Computed values

- SrMg2P2O8 [P-3]: SevenNet-0 (machine-learned potential) elastic constant C44 24.82 GPa, Poisson's ratio (Hill average) 0.335, longitudinal speed of sound in a polycrystal 6.207 km/s, transverse speed of sound in a polycrystal 3.094 km/s, elastic Debye temperature 421.9 K
- Fe5Co3PdNi [P4mm]: SevenNet-l3i5 (machine-learned potential) elastic constant C44 119.1 GPa, Poisson's ratio (Hill average) 0.316, longitudinal speed of sound in a polycrystal 5.275 km/s, transverse speed of sound in a polycrystal 2.737 km/s, elastic Debye temperature 399.1 K
- CsCaHF2 [P4/mmm]: PET-MAD-S 1.6 (machine-learned potential) elastic constant C44 22.59 GPa, Poisson's ratio (Hill average) 0.218, longitudinal speed of sound in a polycrystal 4.602 km/s, transverse speed of sound in a polycrystal 2.763 km/s, elastic Debye temperature 342.6 K
- VMn2As [Fm-3m]: r2SCAN elastic constant C44 112.8 GPa, Poisson's ratio (Hill average) 0.296, longitudinal speed of sound in a polycrystal 7.025 km/s, transverse speed of sound in a polycrystal 3.779 km/s, elastic Debye temperature 557.5 K
- Ti4AlSiC2 [P-6m2]: PET-OMat-S (machine-learned potential) elastic constant C44 116.4 GPa, Poisson's ratio (Hill average) 0.195, longitudinal speed of sound in a polycrystal 8.464 km/s, transverse speed of sound in a polycrystal 5.209 km/s, elastic Debye temperature 719.0 K
- Ga2Al2B3As7 [I-4m2]: PET-OMat-S (machine-learned potential) elastic constant C44 63.46 GPa, Poisson's ratio (Hill average) 0.242, Vickers hardness (empirical estimate) 7.915 GPa
- InAl4N2P3 [R3m]: PBEsol elastic constant C44 39.44 GPa, Poisson's ratio (Hill average) 0.308, Vickers hardness (empirical estimate) 6.826 GPa, longitudinal speed of sound in a polycrystal 7.002 km/s, transverse speed of sound in a polycrystal 3.687 km/s, elastic Debye temperature 475.9 K
- WRu3 [I4/mmm]: MACE-MPA-0 (machine-learned potential) elastic constant C44 188.7 GPa, Poisson's ratio (Hill average) 0.291, longitudinal speed of sound in a polycrystal 6.125 km/s, transverse speed of sound in a polycrystal 3.323 km/s, elastic Debye temperature 452.8 K
- MoPd2Au2 [P-3m1]: PET-OMat-S (machine-learned potential) elastic constant C44 22.17 GPa, Poisson's ratio (Hill average) 0.410, longitudinal speed of sound in a polycrystal 3.683 km/s, transverse speed of sound in a polycrystal 1.435 km/s, elastic Debye temperature 190.6 K
- Cu4Al3 [R3m]: EAM (force field) elastic constant C44 53.65 GPa, Poisson's ratio (Hill average) 0.333, longitudinal speed of sound in a polycrystal 6.099 km/s, transverse speed of sound in a polycrystal 3.052 km/s, elastic Debye temperature 432.8 K
- Co4Pt5Zn [P4/mmm]: MACE-MPA-0 (machine-learned potential) elastic constant C44 117.1 GPa, Poisson's ratio (Hill average) 0.312
- HfSn4Se10 [P-3m1]: SevenNet-0+D3(BJ) (machine-learned potential) (remark: doubtful: it relaxed to a cell whose proportions differ from the given one's by over 8%) elastic constant C44 8.28 GPa, Poisson's ratio (Hill average) 0.320
- Fe2Ni5 [R-3m]: EAM (force field) elastic constant C44 55.99 GPa, Poisson's ratio (Hill average) 0.318, longitudinal speed of sound in a polycrystal 5.326 km/s, transverse speed of sound in a polycrystal 2.750 km/s, elastic Debye temperature 411.2 K
- RbZn2BO3Cl2 [R32]: SevenNet-l3i5 (machine-learned potential) elastic constant C44 6.79 GPa, Poisson's ratio (Hill average) 0.311
- Pt2ZnGa2 [P4/mbm]: PET-OMat-S (machine-learned potential) elastic constant C44 47.55 GPa, Poisson's ratio (Hill average) 0.380, longitudinal speed of sound in a polycrystal 3.831 km/s, transverse speed of sound in a polycrystal 1.685 km/s, elastic Debye temperature 223.9 K
- PtPd3Cu3 [R-3]: EAM (force field) elastic constant C44 41.95 GPa, Poisson's ratio (Hill average) 0.356, longitudinal speed of sound in a polycrystal 4.153 km/s, transverse speed of sound in a polycrystal 1.965 km/s, elastic Debye temperature 277.1 K
- Hf2Nb2Ti3C7 [R-3m]: SevenNet-0 (machine-learned potential) elastic constant C44 179.6 GPa, Poisson's ratio (Hill average) 0.272
- Co4Pd8Ni3Pt [R3m]: PET-OMat-S (machine-learned potential) elastic constant C44 61.11 GPa, highest zone-centre vibration of the computed cell 269.9 cm⁻¹, Poisson's ratio (Hill average) 0.326, longitudinal speed of sound in a polycrystal 4.888 km/s, transverse speed of sound in a polycrystal 2.484 km/s, elastic Debye temperature 347.5 K
- Zr3RhCu2Al3 [P-62m]: MACE-MPA-0 (machine-learned potential) elastic constant C44 73.11 GPa, Poisson's ratio (Hill average) 0.297, longitudinal speed of sound in a polycrystal 5.409 km/s, transverse speed of sound in a polycrystal 2.906 km/s, elastic Debye temperature 374.4 K
- MnFe2Ni [R-3m]: MEAM (force field) elastic constant C44 37.55 GPa, Poisson's ratio (Hill average) 0.359, longitudinal speed of sound in a polycrystal 5.433 km/s, transverse speed of sound in a polycrystal 2.545 km/s, elastic Debye temperature 374.9 K
- RbKNaReO4 [I-4]: PBEsol elastic constant C44 16.33 GPa, highest zone-centre vibration of the computed cell 840.8 cm⁻¹, Poisson's ratio (Hill average) 0.292, longitudinal speed of sound in a polycrystal 3.640 km/s, transverse speed of sound in a polycrystal 1.974 km/s, elastic Debye temperature 251.4 K
- LaRhP [P63/mmc]: PET-OMat-S (machine-learned potential) elastic constant C44 22.96 GPa, Poisson's ratio (Hill average) 0.391, longitudinal speed of sound in a polycrystal 4.488 km/s, transverse speed of sound in a polycrystal 1.902 km/s, elastic Debye temperature 233.1 K
- MgLaYAl [F-43m]: PBEsol elastic constant C44 52.43 GPa, Poisson's ratio (Hill average) 0.240, longitudinal speed of sound in a polycrystal 4.576 km/s, transverse speed of sound in a polycrystal 2.675 km/s, elastic Debye temperature 298.1 K
- rock salt NpS: PBEsol elastic constant C44 23.54 GPa, largest spin moment on one atom 3.268 μB, Poisson's ratio (Hill average) 0.281, longitudinal speed of sound in a polycrystal 4.002 km/s, transverse speed of sound in a polycrystal 2.211 km/s, elastic Debye temperature 270.8 K [measured: ordered moment 0.9 μB (for Np, 4.2 K)]
- TiNi2Al5 [I4/mmm]: MEAM (force field) (remark: doubtful: it relaxed to a cell whose proportions differ from the given one's by over 8%) elastic constant C44 80.75 GPa, Poisson's ratio (Hill average) 0.295, longitudinal speed of sound in a polycrystal 7.145 km/s, transverse speed of sound in a polycrystal 3.853 km/s, elastic Debye temperature 528.9 K
- Ti4SnC2Se [P-6m2]: PET-OMat-S (machine-learned potential) elastic constant C44 106.2 GPa, Poisson's ratio (Hill average) 0.218, longitudinal speed of sound in a polycrystal 6.783 km/s, transverse speed of sound in a polycrystal 4.073 km/s, elastic Debye temperature 552.5 K
- MgLa4Cu [P4/mmm]: PET-OMAD-S (machine-learned potential) (remark: doubtful: it relaxed to a cell whose proportions differ from the given one's by over 8%) elastic constant C44 10.86 GPa, Poisson's ratio (Hill average) 0.358
- Cs4BeAs2 [R-3m]: PBE0+SOC elastic constant C44 4.37 GPa, highest zone-centre vibration of the computed cell 773.1 cm⁻¹, Poisson's ratio (Hill average) 0.303, longitudinal speed of sound in a polycrystal 2.392 km/s, transverse speed of sound in a polycrystal 1.272 km/s, elastic Debye temperature 120.2 K
- Zr6PdSe2 [P-62m]: PET-MAD-S 1.6 (machine-learned potential) elastic constant C44 62.91 GPa, Poisson's ratio (Hill average) 0.305, longitudinal speed of sound in a polycrystal 5.235 km/s, transverse speed of sound in a polycrystal 2.770 km/s, elastic Debye temperature 339.1 K
- TaTi2O6 [P-31m]: SevenNet-0 (machine-learned potential) elastic constant C44 98.11 GPa, Poisson's ratio (Hill average) 0.329, longitudinal speed of sound in a polycrystal 7.331 km/s, transverse speed of sound in a polycrystal 3.700 km/s, elastic Debye temperature 557.7 K
- MgHf4Zn [P4/mmm]: MACE-MPA-0 (machine-learned potential) elastic constant C44 76.05 GPa, Poisson's ratio (Hill average) 0.294, longitudinal speed of sound in a polycrystal 3.821 km/s, transverse speed of sound in a polycrystal 2.063 km/s, elastic Debye temperature 247.5 K
- Mn3Ni [P63/mmc]: PET-OMat-S (machine-learned potential) elastic constant C44 108.0 GPa, Poisson's ratio (Hill average) 0.112, longitudinal speed of sound in a polycrystal 5.548 km/s, transverse speed of sound in a polycrystal 3.666 km/s, elastic Debye temperature 542.3 K